DFT results

niobium vanadium carbide Nb₃VC₂ (P3m1), (112̄0) surface, 6.2 Å thick film
functional: HSE06 hybrid DFT
remark: doubtful: the step to a band edge, which was taken from another method's bands, may not hold here
calculated band gap: 0.24 eV

TiSSe (P3m1), sheet, 5 layers
functional: DFT-LDA
density of states within about 0.2 eV of the Fermi level: 0.265 states/eV per atom